First-principles data

Q: What does HSE06 give for Zr₂IrNi₃Si₄ in P4̄m2, no. 115 (remark: doubtful: it includes the strain energy of another functional's geometry)?
A: The E_f is -0.95 eV atom⁻¹.

Q: What does HSE06 give for Fe5Sn2Si in Cmmm (remark: not the ground state; doubtful: it includes the strain energy of another functional's geometry)?
A: The E_f is 0.47 eV atom⁻¹.

Q: What does r2SCAN give for ordered Ge₁.₅Si₁.₅C₄ in R3m, no. 160?
A: The E_f is 0.28 eV atom⁻¹.

Task: estimate the GAM result for Ni₇Pb in Fm3̄m, no. 225 (remark: doubtful: it includes the strain energy of another functional's geometry).
Answer: E_f 0.16 eV atom⁻¹

Q: What does r2SCAN give for Cd₃AsCl₂Br in Pm, no. 6 (remark: doubtful: it includes the strain energy of another functional's geometry)?
A: The E_f is -0.85 eV atom⁻¹.

Q: What does PBEsol give for ordered TiSe₁.₅Te₀.₅ in P6̄m2, no. 187 (remark: doubtful: it includes the strain energy of another functional's geometry)?
A: The E_f is -0.89 eV atom⁻¹.

Task: estimate the r2SCAN result for In₂BiS in R3̄m, no. 166.
Answer: E_f -0.20 eV atom⁻¹

Task: estimate the PET-OMat-S (machine-learned potential) result for Co₄P₄Se₃S in R3, no. 146.
Answer: E_f -0.48 eV atom⁻¹